Computed values

Sr8CoIrAu2 (I4/mmm, tetragonal) by r2SCAN+SOC → density of states N(E) averaged over approximately EF ± 0.4 eV 0.632 states/eV per atom, max. abs. orbital moment on a single atom 0.064 μB
ordered Pt5Sn0.5Ge0.5 (P-1, triclinic) by DFT-HSE06 → density of states N(E) averaged over approximately EF ± 0.4 eV 0.463 states/eV per atom, alloy formation enthalpy from the C2/m parent compounds Pt5Ge and Pt5Sn 11.59 meV/atom
Pt8Pd2ZnHg (I4/mmm), on the lattice of Pt8Ni2ZnHg by DFT (LDA) → density of states N(E) averaged over approximately EF ± 0.4 eV 1.104 states/eV per atom
TiRu (P4/mmm, tetragonal) by DFT-r2SCAN → density of states N(E) averaged over approximately EF ± 0.4 eV 0.250 states/eV per atom, direction-averaged Drude plasma frequency 4.698 eV, in-plane Drude plasma frequency 4.705 eV, ħω_p,c 4.684 eV, directionally averaged resistivity–mean free path product 16.60 10⁻¹⁶ Ω m², ρλ perpendicular to the c-axis 16.54 10⁻¹⁶ Ω m²
Sc4As3S (Cmmm, orthorhombic) by DFT-r2SCAN → density of states N(E) averaged over approximately EF ± 0.4 eV 0.255 states/eV per atom
ZrNi6Si4 (P-6m2, hexagonal) by DFT-HSE06 → density of states N(E) averaged over approximately EF ± 0.4 eV 0.346 states/eV per atom
SrCaP (P2/m) by DFT (LDA) → density of states N(E) averaged over approximately EF ± 0.4 eV 0.549 states/eV per atom
ordered CoAlSi0.5Ge0.5 (Imma, orthorhombic) by rev-vdW-DF2 → density of states N(E) averaged over approximately EF ± 0.4 eV 0.472 states/eV per atom, spin polarization near EF 10.63 %, largest single-site spin moment (m_max) 0.410 μB
ordered SrMnSn0.75Ge0.25 (I4mm, tetragonal) by DFT-PBEsol (remark: not the ground state) → density of states N(E) averaged over approximately EF ± 0.4 eV 0.832 states/eV per atom, spin polarization near EF -21.05 %, largest single-site spin moment (m_max) 3.467 μB
ZrAg5 (P4/mmm, tetragonal) by rev-vdW-DF2 → density of states N(E) averaged over approximately EF ± 0.4 eV 0.511 states/eV per atom
Hf2Nb2Zn (I4/mmm) by DFT-HSE06 → density of states N(E) averaged over approximately EF ± 0.4 eV 0.789 states/eV per atom, largest normal-mode wavenumber at the simulation cell's Brillouin-zone center 214.4 cm^-1
Sr2IrRuFe2Ge4 (C222, orthorhombic) by DFT-HSE06 → density of states N(E) averaged over approximately EF ± 0.4 eV 0.328 states/eV per atom, largest normal-mode wavenumber at the simulation cell's Brillouin-zone center 247.5 cm^-1